When Al1 As3 In4 N2 (space group R3m) is calculated with PET-OMat-S (machine-learned potential), the lowest Γ-point phonon frequency excluding acoustic modes (imaginary reported as negative) is 28.53 cm-1.

When Ag1 As2 Li1 Ra1 (space group I-4m2) is calculated with PET-MAD-S 1.6 (machine-learned potential), the lowest Γ-point phonon frequency excluding acoustic modes (imaginary reported as negative) is 41.95 cm-1.